When SrY2S3 in P-3m1 is calculated with HSE06, the calculated band gap Eg is 0.0 eV.